DFT results

Q: What does DFT (r2SCAN) give for the molybdenum palladium nitride Mo3Pd2N in #213 (r²SCAN geometry)?
A: The ρ₀λ product (constant mean free path approximation) is 52.5 ×10⁻¹⁶ Ω m².

Task: estimate the hybrid DFT (HSE06) result for intermetallic Y11Ni4In9 in #65 (r2SCAN-optimized geometry with lattice parameters c < a < b).
Answer: ρ₀λ product along a (constant mean free path approximation) 46.7 ×10⁻¹⁶ Ω m², resistivity–mean free path product for transport along b, constant-λ approximation 67.3 ×10⁻¹⁶ Ω m², ρ₀λ product along c (constant mean free path approximation) 15.0 ×10⁻¹⁶ Ω m² and resistivity scaling figure of merit ρλ (constant-λ approximation, from orientation-averaged σ) 29.2 ×10⁻¹⁶ Ω m²

Q: What does hybrid DFT (HSE06) give for WC-type NbN in #187 (r²SCAN geometry) (remark: its Fermi surface is small, so slight doping could change this greatly)?
A: The ρ₀λ product along a (constant mean free path approximation) is 197 ×10⁻¹⁶ Ω m², the ρ₀λ product along c (constant mean free path approximation) is 367 ×10⁻¹⁶ Ω m² and the resistivity scaling figure of merit ρλ (constant-λ approximation, from orientation-averaged σ) is 233 ×10⁻¹⁶ Ω m².

Task: estimate the LAK result for intermetallic Y3Tl5 in #63 (structure optimized with r2SCAN, axes chosen so that c > a > b).
Answer: ρ₀λ product along a (constant mean free path approximation) 23.0 ×10⁻¹⁶ Ω m², resistivity–mean free path product for transport along b, constant-λ approximation 25.0 ×10⁻¹⁶ Ω m², ρ₀λ product along c (constant mean free path approximation) 22.7 ×10⁻¹⁶ Ω m² and resistivity scaling figure of merit ρλ (constant-λ approximation, from orientation-averaged σ) 23.5 ×10⁻¹⁶ Ω m²

Q: What does LAK give for L12 Pt3Ag (remark: not checked against measurements)?
A: The ρ₀λ product (constant mean free path approximation) is 7.12 ×10⁻¹⁶ Ω m².

Task: estimate the DFT (r2SCAN) result for the lutetium boride LuB12 in #225 (r²SCAN geometry).
Answer: ρ₀λ product (constant mean free path approximation) 18.4 ×10⁻¹⁶ Ω m²

Q: What does LAK give for the lanthanum copper germanide LaCu2Ge2 in #139 (r²SCAN geometry)?
A: The ρ₀λ product along a (constant mean free path approximation) is 17.2 ×10⁻¹⁶ Ω m², the ρ₀λ product along c (constant mean free path approximation) is 13.6 ×10⁻¹⁶ Ω m² and the resistivity scaling figure of merit ρλ (constant-λ approximation, from orientation-averaged σ) is 15.8 ×10⁻¹⁶ Ω m².

Q: What does DFT (PBEsol) give for SrPdSn3 in I4mm (r2SCAN structure)?
A: The ρ₀λ product along a (constant mean free path approximation) is 16.5 ×10⁻¹⁶ Ω m², the ρ₀λ product along c (constant mean free path approximation) is 24.3 ×10⁻¹⁶ Ω m² and the resistivity scaling figure of merit ρλ (constant-λ approximation, from orientation-averaged σ) is 18.5 ×10⁻¹⁶ Ω m².